Ga2InPd2Sr (space group P-3m1, #164) by r²SCAN => principal EFG component Vzz at the Sr site -1.63 ×10²¹ V/m², (Vxx − Vyy)/Vzz at the Sr site 0.00, Sr quadrupolar coupling constant CQ (absolute value) 12.0 MHz, Sr NQR frequency ν_NQR (highest line) 2.00 MHz, principal EFG component Vzz at the Pd site 0.88 ×10²¹ V/m², (Vxx − Vyy)/Vzz at the Pd site 0.00
FeGe2Sc2 (space group Pbam, #55) by r²SCAN => principal EFG component Vzz at the Sc site -0.72 ×10²¹ V/m², (Vxx − Vyy)/Vzz at the Sc site 0.11, Sc quadrupolar coupling constant CQ (absolute value) 3.84 MHz, Sc NQR frequency ν_NQR (highest line) 0.822 MHz, principal EFG component Vzz at the Fe site -5.82 ×10²¹ V/m², (Vxx − Vyy)/Vzz at the Fe site 0.24
Br3ClF2Tl6 (space group C2/m, #12) by r2SCAN+rVV10 => principal EFG component Vzz at the Cl site -2.24 ×10²¹ V/m², (Vxx − Vyy)/Vzz at the Cl site 0.11, Cl quadrupolar coupling constant CQ (absolute value) 4.43 MHz, Cl NQR frequency ν_NQR (highest line) 2.22 MHz, principal EFG component Vzz at the F site 0.45 ×10²¹ V/m², (Vxx − Vyy)/Vzz at the F site 0.58
C7H4AsF7N4S3 (space group P-1, #2) by r2SCAN+rVV10 => principal EFG component Vzz at the As site 0.99 ×10²¹ V/m², (Vxx − Vyy)/Vzz at the As site 0.96, As quadrupolar coupling constant CQ (absolute value) 7.42 MHz, As NQR frequency ν_NQR (highest line) 4.24 MHz
Ca2CuPt3Sn4 (space group P-4m2, #115) by r²SCAN => principal EFG component Vzz at the Ca site 0.84 ×10²¹ V/m², (Vxx − Vyy)/Vzz at the Ca site 0.47, Ca quadrupolar coupling constant CQ (absolute value) 0.832 MHz, Ca NQR frequency ν_NQR (highest line) 0.174 MHz, principal EFG component Vzz at the Cu site 0.70 ×10²¹ V/m², (Vxx − Vyy)/Vzz at the Cu site 0.00
Ag2AlCa2 (space group Immm, #71) by r²SCAN => principal EFG component Vzz at the Al site 0.97 ×10²¹ V/m², (Vxx − Vyy)/Vzz at the Al site 0.32, Al quadrupolar coupling constant CQ (absolute value) 3.44 MHz, Al NQR frequency ν_NQR (highest line) 1.01 MHz
Na2Pb3Se6Th (space group C2/m, #12) by r2SCAN+rVV10 => principal EFG component Vzz at the Na site -0.142 ×10²¹ V/m², (Vxx − Vyy)/Vzz at the Na site 0.48, Na quadrupolar coupling constant CQ (absolute value) 0.357 MHz, Na NQR frequency ν_NQR (highest line) 0.185 MHz, principal EFG component Vzz at the Th site 6.43 ×10²¹ V/m², (Vxx − Vyy)/Vzz at the Th site 0.75
IrMg2Sr (space group Cmcm, #63) by r²SCAN => principal EFG component Vzz at the Sr site 7.07 ×10²¹ V/m², (Vxx − Vyy)/Vzz at the Sr site 0.85, Sr quadrupolar coupling constant CQ (absolute value) 52.2 MHz, Sr NQR frequency ν_NQR (highest line) 8.16 MHz, principal EFG component Vzz at the Mg site 1.83 ×10²¹ V/m², (Vxx − Vyy)/Vzz at the Mg site 0.39
Cl6GePbSn (space group P4_2nm, #102) by r2SCAN+rVV10 => principal EFG component Vzz at the Pb site 6.28 ×10²¹ V/m², (Vxx − Vyy)/Vzz at the Pb site 0.59, principal EFG component Vzz at the Sn site 2.17 ×10²¹ V/m², (Vxx − Vyy)/Vzz at the Sn site 0.85, principal EFG component Vzz at the Ge site 1.23 ×10²¹ V/m², (Vxx − Vyy)/Vzz at the Ge site 0.43
GdI6Tl3 (space group C2, #5) by r2SCAN+rVV10 => principal EFG component Vzz at the Gd site 0.87 ×10²¹ V/m², (Vxx − Vyy)/Vzz at the Gd site 0.43, Gd quadrupolar coupling constant CQ (absolute value) 26.8 MHz, Gd NQR frequency ν_NQR (highest line) 13.8 MHz
CsI8MnZn2 (space group R-3, #148) by r2SCAN+U+rVV10 => principal EFG component Vzz at the Cs site 1.70 ×10²¹ V/m², (Vxx − Vyy)/Vzz at the Cs site 0.00, Cs quadrupolar coupling constant CQ (absolute value) 0.141 MHz, Cs NQR frequency ν_NQR (highest line) 0.030 MHz, principal EFG component Vzz at the Zn site -1.38 ×10²¹ V/m², (Vxx − Vyy)/Vzz at the Zn site 0.00
Ti4VPd (space group C2/m) by r²SCAN => principal EFG component Vzz at the V site 3.56 ×10²¹ V/m², (Vxx − Vyy)/Vzz at the V site 0.50, V quadrupolar coupling constant CQ (absolute value) 4.47 MHz, V NQR frequency ν_NQR (highest line) 0.933 MHz, principal EFG component Vzz at the Pd site 8.22 ×10²¹ V/m², (Vxx − Vyy)/Vzz at the Pd site 0.56